Calculated properties

beta′-AgCd (r2SCAN-optimized geometry) was studied in PBEsol + Boltzmann transport with a constant mean free path (remark: not checked against measurements; the lattice has imaginary phonons at 295 K in one or more functionals), where its three-axis-averaged transverse orbital Δρ/ρ(0) at Bℓ = 100 T nm (ℓ the mean free path) equals 0.76 %, its three-axis-averaged transverse orbital Δρ/ρ(0) at Bℓ = 1000 T nm (ℓ the mean free path) equals 18 %, its orbital LMR at B × MFP = 100 T nm (mean of three axes) equals 0.18 % and its orbital LMR at B × MFP = 1000 T nm (mean of three axes) equals 6.6 %.